First-principles data

Calculations on positive charge carriers (holes) in B2 Ta3 (P4/mbm, no. 127) with r2SCAN+SOC (remark: The undoped crystal's own electrons and holes change the coefficient by 10 μV/K or more up to 10²¹ per cm³ at 300 K, up to 10²¹ at 600 K and up to 10²¹ at 900 K, and the second set's often at heavier doping and lower temperature too. Those values hang on the overlap, and on giving electrons and holes the same relaxation time. r2SCAN can close a real gap) yield a thermopower S with 1e+18 carriers/cm³ at 600 K of 10 μV/K, a thermopower S with 1e+19 carriers/cm³ at 600 K of 10 μV/K, a thermopower S with 1e+20 carriers/cm³ at 600 K of 10 μV/K and a thermopower S with 1e+21 carriers/cm³ at 600 K of 9 μV/K.